DFT results

Formula, Symmetry, Method, Result
La2IrPdGe4, "Amm2, No. 38", r²SCAN, mean La Bader volume 22.2 Å³; mean Ir Bader volume 22.9 Å³; mean Pd Bader volume 20.3 Å³; mean Ge Bader volume 20.1 Å³
CaRh3GaSi, "P-6m2, No. 187", r²SCAN, mean Ca Bader volume 13.7 Å³; mean Rh Bader volume 20.3 Å³; mean Ga Bader volume 13.0 Å³; mean Si Bader volume 12.0 Å³